Simulation summary

monoclinic HfO2 (P21/c), As on O's site, charge +2, spin 1/2, on the O site with 3 Hf at a mean 2.08 Å, about C1 symmetry, nucleus: Hf with 6 O at 2.04 to 2.19 Å and 1 As at 2.56 Å, 2.56 Å from the atom with the most spin; DFT-HSE06 (remark: this charge is never the stable one; the isotropic part lacks core polarization); isotropic component of the ¹⁷⁷Hf hyperfine tensor 17.6 MHz; axial part (A∥ − A$_{iso}$)/2 of the ¹⁷⁷Hf hyperfine tensor 5.06 MHz